First-principles data

According to r2SCAN ΔSCF on HSE06 geometries, an N atom (bonded to 3 Ga at 1.86 to 1.91 Å; 2.9 Å from the defect's centre; 1.0 Å into the GaN from the interface at the N face (000-1) of GaN) at an N vacancy (charge -1; 3.3 Å into the GaN from the interface at the N face (000-1) of GaN) in a stack of Si$_{3}$N$_{4}$ on polar-face GaN (remark: atoms' shifts narrowly missed their lab check; one small model of the interface) has a N 1s BE shift vs. the same atom without the defect of -0.50 eV.
According to r2SCAN+rVV10, the reaction Zr(acnac)2* + F* + Hacnac(g) → Zr(acnac)3* + HF(g) (acnac = 4-iminopent-2-en-2-olate) at a top Zr atom (originally bonded to 6 F) on (100) face of β-ZrF$_{4}$ (surface area of 1.54 nm² per cell) (remark: not checked against measurements; a state may be metastable; crowded by its periodic images) has a reaction energy of the ligand's uptake of 1.22 eV.
At the DFT (r2SCAN) level, an O atom (bonded to 2 In and 2 Zn; 3.08 Å from the defect) at interstitial H (charge +1; as a hydroxyl; nearest metals Zn at 2.2 Å, Zn at 2.3 Å, Zn at 2.4 Å, Zn at 2.5 Å and Zn at 2.6 Å) in amorphous oxide of In and Zn in the atomic ratio 1:5 (remark: not checked against measurements; a learned potential made the glass; without the cell's charged background, about 0.2 eV higher per unit of positive charge; with the core hole its sign may differ) shows an initial-state oxygen 1s core-electron binding energy minus its mean value in the film without defects of -0.23 eV and a change in the atom's initial-state O 1s binding energy on introducing the defect of -0.01 eV.
At the r2SCAN ΔSCF on r2SCAN+rVV10 geometries level, a surface Zr atom (bonded to 5 O, and to O of the adsorbate; 0.9 Å below the adsorbate-free surface's top heavy atom) beside reacted MeOH (split into CH3O (on Zr) and H (on O)) on clean m-ZrO$_{2}$(001) (surface coverage 0.93 nm⁻²) (remark: its lab check passed, but had no case like this; the surface is metastable, as it has a lower form; its calibration, in a metal, may not carry over; other products may be lower; less sure for a transition metal in a compound) shows a Zr 3d5/2 core ionization energy (relative to the vacuum level of the surface with no adsorbate, calibrated using one experimental peak) of 187.23 eV.
According to LAK on r2SCAN geometries, an O atom (bonded to 1 In and 3 Zn; 2.97 Å from the defect) at an O vacancy holding one H (charge +1; as H on metal; the missing O was bonded to 2 In and 2 Zn; nearest metals Zn at 1.9 Å, In at 2.3 Å, Zn at 2.6 Å, In at 2.7 Å and Zn at 3.1 Å) in amorphous oxide of In and Zn in the atomic ratio 1:2 (remark: such values missed their lab check; a learned potential made the glass; the sign means little, as η is near 1) has a ¹⁷O C_Q of 1.99 MHz.
At the ωB97M-V/SMD//B3LYP-D4 level, HF-mediated aqueous Si-O bond scission in SiH(CH$_{3}$)$_{2}$-OSiH$_{3}$, modelling a silylated oxide or a low-k film (associative attack at 1 molar etchant, with 3 more water molecules included explicitly) (remark: this method missed its lab check) shows a gas-phase electronic contribution to ΔG‡ at 25 °C of 75.7 kJ/mol, a continuum solvation contribution to the Gibbs energy of activation at 25 °C of -46.6 kJ/mol, a ΔZPE‡ at 25 °C of 4.1 kJ/mol, a thermal contribution to the activation enthalpy (excluding zero-point energy) at 25 °C of -2.4 kJ/mol and an entropic contribution (−TΔS‡) to the Gibbs free energy of activation at 25 °C of 55.1 kJ/mol.
At the PBEsol on rescaled r2SCAN geometries level, a free-standing (110) nanofilm (thickness 1.14 nm) of copper in Fm$\bar{3}$m (9 atomic layers thick, top surface covered by an ordered chlorine overlayer at 5.5 atoms nm⁻²) (remark: this method missed its lab check on elements' work functions) shows an average work function of the top and bottom surfaces of 5.15 eV.
According to RPBE//rev-vdW-DF2, CH$_{3}$ adsorbed on Si-terminated tetragonal MoSi$_{2}$(112) precovered with 1.8 C$_{6}$H$_{6}$ per nm² (in-plane cell area 1.65 nm²) (remark: the same calculation in rev-vdW-DF2 missed its lab check on clean surfaces; an adsorbed state may be short-lived) has a ΔE$_{ads}$ (negative for stable adsorption) of -2.13 eV.
According to DFT (r2SCAN), the point defect Br$_{\mathrm{O}}$ in zinc oxide (net charge +1 e) has a Br–Zn distance to the 3 nearest Zn neighbors of 2.45 Å, a Br–Zn stretching force constant for the 3 nearest Zn neighbors of 3.7 eV/Å², a distance between Br and its 4th closest Zn neighbour of 2.51 Å and a bond-stretching force constant k between Br and its 4th closest Zn atom of 2.8 eV/Å².
At the hybrid DFT (HSE06) level, the C interstitial near the Al$_{2}$O$_{3}$/4H-SiC(0001) interface (interface 2, 4H-SiC (000$\bar{1}$) (C face)/amorphous Al$_{2}$O$_{3}$, d = 4.4 Å into the Al$_{2}$O$_{3}$, in the +2 charge state bonded to 1 Al + 2 O, in the -2 charge state to 3 Al + 1 O) (remark: one site in one model; a metastable level; includes a wider rearrangement of the stack; not converged with the cell's size; this method missed its lab check) shows an optical charge-transition level from charge +2 to +1, relative to the 4H-SiC VBM of 3.43 eV, a reorganisation energy released in charge state +1 after vertical charge transition from +2 of 1.37 eV, an optical charge-transition level from charge +1 to +2, relative to the 4H-SiC VBM of 0.51 eV, a reorganisation energy released in charge state +2 after vertical charge transition from +1 of 1.55 eV and a ΔQ (+2/+1) of 2.1 amu^½ Å.
At the DFT (r2SCAN) level, the point defect Ce$_{\mathrm{Al}}$ in Al$_{3}$GaP$_{4}$ in P$\bar{4}$3m (alloy with ordered site occupancies) shows a minimum Ce–P interatomic distance in charge state +1 of 2.64 Å, a Ce off-site displacement, q = +1 of 0.38 Å, a minimum Ce–P interatomic distance in charge state 0 of 2.73 Å and a Ce off-site displacement, q = 0 of 0.09 Å.
At the ωB97M-V/C-PCM//B3LYP-D4 level, the aqueous oxidation of the Ge-Ge bond of Ge(GeH3)3-GeH3 (a cluster model of germanium) by H2O2 with NH3 (3 further explicit waters, etchant at 1 mol/L, its parts already together, one-step oxidation) (remark: this method missed its lab check; probably too high, as this functional overestimates saddles with a long O-O bond; ωB97M-V's barriers for Ge and SiGe are far above those from measured etch rates) shows a maximum Gibbs energy rise from the reactants or any minimum to a later transition state at 25 °C of 155.6 kJ/mol and a lg(k/s⁻¹) per bond from Eyring theory at 25 °C and c(preassociated etchant) = 1 mol/L of -14.5.